First-principles data

LAK on r2SCAN geometries run on amorphous InGaZnO4 (cooled at 3 K/ps), Zn atom (bonded to 5 O; 3.84 Å from the defect) at an O vacancy holding one H (charge +1; as H on metal; the missing O was bonded to 1 In, 1 Ga and 2 Zn; nearest metals Zn at 1.7 Å, Zn at 1.8 Å, Ga at 2.1 Å, In at 3.0 Å and Zn at 3.2 Å) (remark: such values missed their lab check; a learned potential made the glass; includes a lasting rearrangement of the glass) finished: quadrupole coupling C_Q of ⁶⁷Zn = 12.5 MHz